First-principles data

With PBEsol ΔSCF on r2SCAN geometries, we obtain for Mg on Hf's site next to interstitial Cu in monoclinic HfO2 [P21/c] (charge -1, atom: Mg with 6 O at 1.99 to 2.40 Å and 1 Cu at 2.41 Å, part of the defect) (remark: such values missed their lab check, which had only other elements; the frozen core may make Mg's shifts 10 to 20% too large) a Mg 2p core-level binding energy shift relative to substitutional Mg on the Hf site in charge state -2 of 0.03 eV.

Calculations on Au on Mg's site in MgO [Fm-3m] (charge +3, atom: Mg with 6 O at 2.03 to 2.17 Å, 3.1 Å from the defect) with HSE06 ΔSCF on r2SCAN geometries (remark: such values missed their lab check, which had only other elements; the frozen core may make Mg's shifts 10 to 20% too large) yield a ΔE$_B$(Mg 2p) relative to the perfect crystal of 1.24 eV.

Calculations on an indium–magnesium defect pair (In$_{\mathrm{Ga}}$–Mg$_{\mathrm{Ga}}$) in beta-Ga$_2$O$_3$ (charge -1, on the Ga site with 6 O at 1.94 to 2.07 Å, atom: Mg with 6 O at 1.98 to 2.15 Å, part of the defect) with r2SCAN ΔSCF (remark: such values missed their lab check, which had only other elements; the frozen core may make Mg's shifts 10 to 20% too large) yield a Mg 2p core-level binding energy shift relative to substitutional Mg on the Ga site in charge state -1 of 0.01 eV, a Mg 2p initial-state CLS vs. Mg_Ga (q = -1) of 0.01 eV and a final-state contribution to the Mg 2p core-level shift relative to Mg on the Ga site in charge state -1 of 0.00 eV.

With HSE06 ΔSCF on r2SCAN geometries, we obtain for Mg on B's site next to Mg on B's site in h-BN [P63/mmc] (at the measured lattice, charge 0, atom: Mg with 4 N at 1.98 to 2.24 Å, part of the defect) (remark: such values missed their lab check, which had only other elements; the frozen core may make Mg's shifts 10 to 20% too large) a Mg 2p core-level binding energy shift relative to substitutional Mg on the B site in charge state -1 of 2.75 eV.